Computed values

compound, space group, system, functional, remark, result
AsF4, P1, at 6 GPa, G0W0+BSE, -, binding energy E_b of the lowest-energy direct exciton 2.749 eV; photon energy of the first optically allowed exciton resonance 6.331 eV; n(589 nm) with excitonic effects 1.623
RhPdZnAl, P4mm, -, LDA, -, D(E) averaged from about 0.2 eV below to about 0.2 eV above E_F 0.291 states/eV per atom; average Fermi velocity 6.107 10⁵ m/s
Ga2Al2As3Bi, R3m, -, PET-OMAD-S (machine-learned potential), -, frequency of the lowest Γ-point optical mode (negative values denote imaginary frequencies) 34.51 cm-1; mean κ_lat (T = 300 K) 7.958 W/mK; lattice thermal conductivity perpendicular to the c axis at 300 K 10.62 W/mK; lattice thermal conductivity κ_L along c at 300 K 2.634 W/mK; average κ_L at 300 K (isotopically pure) 7.995 W/mK
K2MgSiS4, I-42m, -, MACE-MPA-0 (machine-learned potential), -, C44 8.39 GPa; maximum zone-centre vibrational frequency of the computational cell 475.5 cm-1; isotropic Poisson ratio (VRH) 0.283; longitudinal wave speed c_L in a polycrystal 4.442 km s⁻¹; v_t (polycrystal) 2.443 km s⁻¹; θ_D from elastic constants 280.1 K
Ta2WCu, Fm-3m, -, mBEEF, -, D(E) averaged from about 0.2 eV below to about 0.2 eV above E_F 0.809 states/eV per atom; average Fermi velocity 3.612 10⁵ m/s
SrMg5As4, P-3m1, -, GGA-PBEsol, -, effective mass of electrons 0.37 m₀
HfSnO4, Cmmm, -, N12-SX, -, computed minimum direct energy gap 4.372 eV
GeAlSbSe, P3m1, -, rVV10, -, C13 16.96 GPa; C33 28.81 GPa; C44 10.72 GPa; isotropic Poisson ratio (VRH) 0.264
WMo2, P4/nmm, -, r²SCAN, -, "directionally averaged bare plasma frequency 7.742 eV; intraband plasma frequency ω_p (E ∥ ab) 7.775 eV; bare c-axis plasma frequency ω_p,c 7.674 eV; orientation-averaged ρλ product 7.507 10⁻¹⁶ Ω m²; resistivity–mean free path product in the basal plane 7.564 10⁻¹⁶ Ω m²; product of resistivity and electron mean free path along the c direction 7.395 10⁻¹⁶ Ω m²"
ilmenite cadmium metastannate, -, -2.4% biaxial strain parallel to (10-10), GGA-PBEsol, -, frequency of the lowest Γ-point optical mode (negative values denote imaginary frequencies) 106.2 cm-1
ZrSe2Br2, C2/m, -, r2SCAN+rVV10, -, m_h* (harmonic average over directions) 2.031 m₀
CrB-type tantalum monoboride, -, +1.6% biaxial strain parallel to (001), GGA-PBEsol, -, D(E) averaged from about 0.2 eV below to about 0.2 eV above E_F 0.227 states/eV per atom; average Fermi velocity 6.339 10⁵ m/s; elastic strain energy 10.56 meV atom⁻¹; direction-averaged in-plane stress σ_ip (positive for tension) 9.216 GPa
Hf2ZrPbSe8, P3m1, -, HSE06+D3(BJ), -, computed electronic band gap 0.43 eV
Ca4Co4BCSi2, C2/m, -, GGA-PBEsol, -, longitudinal wave speed c_L in a polycrystal 6.100 km s⁻¹; v_t (polycrystal) 3.110 km s⁻¹; θ_D from elastic constants 403.7 K
ZrTaAu, P4/nmm, -, GGA-PBEsol, -, cell volume per atom 18.7 Å³ per atom
K2BeGeTe4, I-4, +1% biaxial strain parallel to (001), r²SCAN, without LO-TO splitting, ω_max(Γ) 428 cm-1
Ti6Ga2N, P-3m1, -, GGA-PBEsol, -, D(E) averaged from about 0.2 eV below to about 0.2 eV above E_F 1.062 states/eV per atom; C11 199.6 GPa; C12 138.7 GPa; C13 80.47 GPa; C33 279.9 GPa; C44 48.89 GPa
HgZn2Te3, P3m1, shear strain of +2.4% between the [1-100] and [11-20] directions, HSE, -, computed minimum direct energy gap 1.008 eV; elastic strain energy 1.249 meV atom⁻¹; shear stress τ 0.536 GPa
orthorhombic zinc silicon nitride, Pna21, -1% biaxial strain parallel to (001), r2SCAN+D3(BJ), -, cell volume per atom 10.0 Å³ per atom
KAgC2, P4/mmm, -1.5% biaxial strain parallel to (110), rMS-RPBEl, -, cell volume per atom 25.9 Å³ per atom
MgZn2Al3, Cmmm, -, PBEsol+D3(BJ), -, D(E) averaged from about 0.2 eV below to about 0.2 eV above E_F 0.349 states/eV per atom
LaScGa2, Fm-3m, -, TPSS, -, cell volume per atom 22.4 Å³ per atom
LiBeP, P63/mmc, -, TPSS, -, D(E) averaged from about 0.2 eV below to about 0.2 eV above E_F 0.049 states/eV per atom
NaAlSbH, R3m, -, PBEsol+SOC, -, computed electronic band gap 1.02 eV
PtAg3, Pm-3m, +1% biaxial strain parallel to (111), EAM (force field), without LO-TO splitting, ω_max(Γ) 190 cm-1
ZrSn2Ga, I4/mmm, -, LDA, without LO-TO splitting, ω_max(Γ) 164 cm-1
scandium orthotantalate (ScTaO4), C2/m, -, BLYP, -, formation energy from the elements -3.52 eV per atom
Pd2AuGaSn, P3m1, -, GGA-PBEsol, -, "D(E) averaged from about 0.2 eV below to about 0.2 eV above E_F 0.396 states/eV per atom; directionally averaged bare plasma frequency 5.989 eV; intraband plasma frequency ω_p (E ∥ ab) 6.661 eV; bare c-axis plasma frequency ω_p,c 4.342 eV; orientation-averaged ρλ product 11.51 10⁻¹⁶ Ω m²; resistivity–mean free path product in the basal plane 9.531 10⁻¹⁶ Ω m²"
LuScO3, P21/m, -, r²SCAN, -, cell volume per atom 12.0 Å³ per atom
Hf2TiN2, R-3m, shear strain of +1.12% between the [0001] and [1-100] directions, HSE, "doubtful: the average over energy may be far from the value at the Fermi level itself, and can even change the other way", D(E) averaged from about 0.2 eV below to about 0.2 eV above E_F 0.270 states/eV per atom
Lu2In3Ga3N8, P3m1, lattice parameters set to Sc2In3Ga3N8 values, HSE, without LO-TO splitting, ω_max(Γ) 752 cm-1
HgGa4P4Se, R3m, -, r²SCAN, -, m_h* (harmonic average over directions) 0.317 m₀